[DFT (PBEsol)] Mo (Im-3m), Hf on Mo's site at the ⟨100⟩ edge dislocation, Burgers vector ⟨100⟩, line along ⟨011⟩, glide plane (011), one defect per 8.9 Å of line: d_NN(Hf) in the bulk = 2.76 Å, q_Löwdin(Hf), bulk = -0.17 e
[DFT (PBEsol)] Ru (P6_3/mmc), Hf substituting for Ru at an ⟨a⟩-type edge dislocation on the prismatic plane, b = 1/3⟨11-20⟩, line direction [0001], slip plane (1-100), one defect per 8.5 Å of dislocation line: Hf nearest-neighbour distance at the dislocation core = 2.69 Å, Löwdin Q(Hf), core site = 0.12 e, distance of the lowest-energy site from the dislocation core centre = 1.6 Å, excess Voronoi volume of the lowest-energy site, evaluated in the undecorated dislocation core = 21.2 %
[DFT (r2SCAN)] SiC (F-43m), Hf substituting for Si at the (110) antiphase boundary, after shear displacement parallel to the boundary plane, starting from the ideal structure, defect charge q = 0: shortest interatomic distance from Hf at the site adjacent to the fault plane (closest site) = 2.084 Å, Hf nearest-neighbour distance far from the fault plane = 2.087 Å, relaxation volume at a bulk-like site far from the fault plane = 10.0 Å³
[DFT (PBEsol)] Cu (Fm-3m), substitutional Hf (Cu site) at the 1/2⟨110⟩ dislocation of 60° character, dislocation with b = 1/2⟨110⟩ lying along ⟨110⟩ in the (111) slip plane, defect–image distance 7.6 Å along the line: d_NN(Hf) in the bulk = 2.57 Å, q_Löwdin(Hf), bulk = -0.72 e